r2SCAN+rVV10 run on amorphous SiO2 with 4.1 OH per nm², band of the rock of CH3 bonded to N (mixed with the rock of CH3 bonded to C; the lower in wavenumber of 2 such; 3 modes per cell) at the reacting site before the step O-H* + (O)2Hf(NEtMe)2* → (O)3Hf(NEtMe)* + HNEtMe (earlier: Hf(NEtMe)4 binds at O-H and loses NEtMe as HNEtMe, then the grafted group loses NEtMe as HNEtMe to another O-H), 1.5 nm² cell (remark: not checked against measurements; one small patch, and a learned potential made the glass) finished: infrared intensity per cell for polarization perpendicular to the surface = 8.1 km/mol